First-principles data

Within DFT-PBE, VTaSiGe (Pmmm) is found to have a DOS near E_F (about ±0.2 eV) of 0.611 states/eV per atom. TiMoSSe3 (P3m1) was studied in rev-vdW-DF2, where its DOS near E_F (about ±0.2 eV) equals 0.193 states/eV per atom. Within RPBE, α-Ti (P63/mmc) is found to have a DOS near E_F (about ±0.2 eV) of 1.106 states/eV per atom and a mean Fermi velocity ⟨v_F⟩ of 2.703 10⁵ m/s. Within optB88-vdW, WCrTe4 (P-6m2) (under biaxial strain of +2.4% in the (0001) plane) is found to have a DOS near E_F (about ±0.2 eV) of 0.362 states/eV per atom, a spin polarization near E_F of 79.56 % and a maximum site-projected spin moment of 2.680 Bohr magnetons. PtSiCSn (P3m1) (under an applied pressure of 6 GPa) was studied in rev-vdW-DF2, where its DOS near E_F (about ±0.2 eV) equals 0.335 states/eV per atom. Within DFT-r2SCAN, Ir6PtNi (P-6m2) is found to have a DOS near E_F (about ±0.2 eV) of 1.663 states/eV per atom. CrWN2 (P-3m1) (uniaxial strain ∥ [0001]: -2%) was studied in revTPSS (remark: doubtful), where its DOS near E_F (about ±0.2 eV) equals 0.639 states/eV per atom and its mean Fermi velocity ⟨v_F⟩ equals 4.475 10⁵ m/s. HfTi2NbN4 (P2/m) was studied in DFT (LDA), where its DOS near E_F (about ±0.2 eV) equals 0.414 states/eV per atom.